With optB88-vdW//rev-vdW-DF2, we obtain for Cl4 Ta1 (space group C2/m) (remark: not checked against measurements) a heat of formation at 298 K from solid tantalum and Cl2 gas at 1 bar, with harmonic phonons of -1.551 eV atom⁻¹.
Calculations on cleavage of hydrogen from surface-bound CHNH, with CNH and H both staying adsorbed, on CoSi2(111) terminated by silicon with harmonic transition-state theory on optB88-vdW//rev-vdW-DF2 (remark: the same calculation in rev-vdW-DF2 missed its lab check on barriers; the barrier may be too low, as DFT didn't follow the whole path) yield a log10(kf/s⁻¹) at 200 °C of 1.0, a log10(kf/s⁻¹) at 300 °C of 3.2, a log10(kf/s⁻¹) at 400 °C of 4.7 and a lg(k_rev/s⁻¹) at 300 °C, site-normalised, unit coverages of 4.4.
Calculations on a free-standing (111) film of 4 cation layers cut from monoclinic (P21/c) HfO2 (bare) with one-shot HSE06 on r²SCAN+rVV10 orbitals and geometries (remark: not checked against measurements) yield a specific surface energy (mean of both faces) of 1.35 J/m² and an E − E(bulk monoclinic P21/c) of 513.7 meV per cation.
With PBE0-D3(BJ)//ωB97X-D3(BJ), we obtain for gaseous InMe2(AsH3) (name: (arsine)dimethylindium) (remark: not checked against measurements) a vertical ionization energy of 6.18 eV, an adiabatic ionization energy of 5.28 eV, a vertical electron affinity (VEA) of 0.60 eV, an adiabatic electron affinity (AEA) of 1.12 eV and a vertical detachment energy (VDE) of the anion of 1.53 eV.